{"compound": "monoclinic TaO2F", "space_group": "No. 9", "method": "r2SCAN", "cohesive energy including spin-orbit coupling [eV/atom]": 6.76}